Within PBEsol, ThNa2As2 in P-3m1, no. 164 ((11-20) plane strained biaxially by +2.4%) (remark: without LO-TO splitting) is found to have a highest zone-center phonon of 189 cm⁻¹.